Computed values

- Hf2BBi (P6_3/mmc, no. 194), O interstitial defect (O_{i}): DFT (r2SCAN) binding energy of an extra oxygen atom to the host lattice 3.09 eV, ΔV_rel(O_i) 8.9 Å^3, net spin moment change of the simulation cell after inserting one oxygen atom 0.00 μ_B